{"formula": "Bi2Ni3Sn", "sg": "P63/mmc, #194", "xc": "r2SCAN", "bulk modulus K [GPa]": 51}
{"formula": "Nb3Ru", "sg": "P4/mmm", "xc": "r2SCAN", "magnetization M [μB/atom]": 0.00}
{"formula": "clinopyroxene CaGe2NiO6", "xc": "r2SCAN+U", "magnetization M [μB/atom]": 0.00}
{"formula": "ThSi (thorium monosilicide)", "sg": "Cmcm, #63", "case": "(021) surface plane", "xc": "r2SCAN+rVV10", "vacuum work function [eV]": 3.60}
{"formula": "CeN4Zr2", "sg": "C2/m, #12", "xc": "r2SCAN", "heat of formation [eV atom⁻¹]": -1.74}
{"formula": "CuSc2Si", "sg": "P21/m, #11", "xc": "r2SCAN+rVV10", "crystal density [g/cm^3]": 4.21, "energy above the convex hull of competing phases [meV per atom]": 40, "energy of cohesion [eV atom⁻¹]": 4.92, "electronic density of states at the Fermi level N(EF) [per eV per atom]": 0.60}
{"formula": "MgPbSe2", "sg": "R-3m, #166", "xc": "r2SCAN+rVV10", "magnetization M [μB/atom]": 0.00}
{"formula": "H2O8Si2Sr5 (001)", "sg": "P21/c, #14", "xc": "r2SCAN", "γ_surf [J/m2]": 0.78}
{"formula": "Cl2Mg3O10Si4", "sg": "C2/m, #12", "xc": "r2SCAN+U+rVV10", "cell volume per atom [A^3/atom]": 12.1}
{"formula": "Co6Mo2O17Ta2", "sg": "R32, #155", "case": "scheme: MBD-FI, parts: layers", "xc": "HSE06 without dispersion (on r2SCAN+U+rVV10's structures)", "HSE06 exfoliation energy without dispersion correction [meV/Å^2]": -0.2}
{"formula": "La2Sn3Bi5", "sg": "Cmmm", "xc": "r2SCAN", "crystal density [g/cm^3]": 9.08, "energy above the convex hull of competing phases [meV per atom]": 109, "energy of cohesion [eV atom⁻¹]": 3.32, "electronic density of states at the Fermi level N(EF) [per eV per atom]": 0.52}
{"formula": "AsTe2Zr2", "sg": "R-3m, #166", "xc": "rev-vdW-DF2", "cell volume per atom [A^3/atom]": 25.7}
{"formula": "PS2Ti2", "sg": "R-3m, #166", "xc": "r2SCAN", "heat of formation [eV atom⁻¹]": -1.38}
{"formula": "Bi26MnThAsSe18S2", "sg": "P1", "case": "(001) surface", "xc": "PET-MAD, on structures that it relaxed and DFT didn't", "remark": "on the Bi side of (001), nearest to Bi", "Ea(H2O(g) dissociative adsorption, MLIP//MLIP) [eV]": 2.56, "ΔE‡(H2O* dissociation, MLIP//MLIP) [eV]": 2.64, "energy of the H2O dissociation transition state, optimised and evaluated with a machine-learned interatomic potential [eV]": 2.56}
{"formula": "Al13Hf2Ti5", "sg": "P4/mmm, #123", "xc": "r2SCAN", "remark": "the magnetic order is undecided", "magnetization M [μB/atom]": 0.05}
{"formula": "Be5Ge2N10Si3", "sg": "C222, #21", "xc": "r2SCAN", "magnetization M [μB/atom]": 0.00}